Task: estimate the r2SCAN result for ScGe [Cmcm].
Answer: lowest principal value of ρe-ph at 300 K from r2SCAN with any correction for spin-orbit interaction 10.93 uOhm cm

Q: What does r2SCAN give for Zr8C3O2 [C2/m]?
A: The lowest principal value of ρe-ph at 300 K from r2SCAN with any correction for spin-orbit interaction is 63.43 uOhm cm.

Q: What does r2SCAN give for YNiIn [P-62m]?
A: The lowest principal value of ρe-ph at 300 K from r2SCAN with any correction for spin-orbit interaction is 27.75 uOhm cm.

Q: What does r2SCAN give for Nb2VC2 [C2/c] (spin-orbit: if heavy)?
A: The lowest principal value of ρe-ph at 300 K from r2SCAN with any correction for spin-orbit interaction is 18.91 uOhm cm, the ratio of worst-direction to best-direction resistivity in r2SCAN, after any SOC correction is 2.87, the r2SCAN Ziman electron-phonon resistivity at 77 K, SOC-corrected where applicable is 3.62 uOhm cm, the (1/ρ)(dρ/dT) of the phonon-limited resistivity at 300 K in r2SCAN with any SOC correction is 0.414 % per K, the electron momentum relaxation time at 300 K (Drude model) is 10.9 fs and the Drude plasma frequency calculated with r2SCAN is 3.72 eV.

Q: What does r2SCAN give for BaPd2Zn2 [Fddd]?
A: The lowest principal value of ρe-ph at 300 K from r2SCAN with any correction for spin-orbit interaction is 23.05 uOhm cm.

Task: estimate the r2SCAN result for Zr4Zn2O [C2/m].
Answer: lowest principal value of ρe-ph at 300 K from r2SCAN with any correction for spin-orbit interaction 49.43 uOhm cm

Task: estimate the r2SCAN result for Ti2Mo2C3 [C2/m].
Answer: lowest principal value of ρe-ph at 300 K from r2SCAN with any correction for spin-orbit interaction 17.70 uOhm cm

Q: What does r2SCAN give for Ba3Pd4As4 [C2/m]?
A: The lowest principal value of ρe-ph at 300 K from r2SCAN with any correction for spin-orbit interaction is 69.46 uOhm cm.